Compound  Symmetry  Case  Functional  Result
InNbO3  R-3  -  r2SCAN  ΔH$_{f}$ -2.30 eV atom⁻¹
alpha-Zn$_{2}$V$_{2}$O$_{7}$  -  Co dopant on a vanadium site (Co$_{\mathrm{V}}$)  the study of a defect in HSE06 (with r2SCAN's lattice and size correction)  donor ionisation energy E$_{C}$ − E$_{D}$ calculated with HSE06 3.87 eV; defect acceptor charge transition level (CTL) relative to E$_{V}$ from the HSE06 hybrid functional 1.09 eV; deepest defect energy level above the VBM or below the CBM, whichever is closer (DFT-HSE06) 1.43 eV
Na2AgSn2  I41/amd  -  r2SCAN+rVV10  calculated band-gap energy 0.00 eV
Ca$_{3}$IrO$_{6}$  R$\bar{3}$, rhombohedral  -  r2SCAN  K$_{0}$ 115 GPa
chalcopyrite CuGaTe$_{2}$  -  -  the study of doping limits (r2SCAN, against HSE06's band edges)  n-type doping limit below the conduction band minimum 0.61 eV; p-type dopability limit above the valence band edge -0.38 eV
Hf$_{6}$Pb$_{2}$Si  P$\bar{6}$2m, hexagonal  -  r2SCAN  net magnetization 0.00 μB/atom
Cu$_{2}$BeSiS$_{4}$  I$\bar{4}$, tetragonal  -  HSE06  calculated band-gap energy 3.06 eV
SiP$_{2}$O$_{7}$  P6$_{3}$/m, hexagonal  interstitial N (N$_{\mathrm{i}}$)  the study of a defect (r2SCAN, against HSE06's band edges)  defect formation enthalpy at mid-gap E$_{F}$ under the growth conditions most favourable to the defect 5.00 eV; interstitial formation energy at mid-gap (elemental reference) 3.97 eV
RbAs  P2$_{1}$2$_{1}$2$_{1}$, orthorhombic  -  r2SCAN+rVV10  K$_{0}$ 18 GPa
BaCrO4  Pnma  -  TASK  calculated direct–fundamental bandgap difference (TASK) 0.02 eV
YWB$_{4}$(211) slab  Pbam, orthorhombic  -  r2SCAN+rVV10  surface formation energy 2.75 J/m2
ilmenite CdSnO$_{3}$  -  -  HSE06  net magnetization 0.00 μB/atom
Cu$_{2}$ZnIn$_{2}$S$_{5}$  Cm, monoclinic  neutral Cu monovacancy (V$_{\mathrm{Cu}}$)  r2SCAN+rVV10  total magnetic moment change ΔM upon vacancy formation 0.11 μB
LiTmTe$_{2}$(0001) slab  P$\bar{3}$m1, trigonal  -  r2SCAN+rVV10  surface formation energy 0.46 J/m2
PdGe$_{15}$Te$_{8}$Se$_{8}$  P1, triclinic  -  r2SCAN  ΔH$_{f}$ -0.08 eV atom⁻¹
Ag$_{2}$Al$_{2}$TeSe$_{3}$(11$\bar{1}$) slab  C2, monoclinic  -  r2SCAN+rVV10  surface formation energy 0.49 J/m2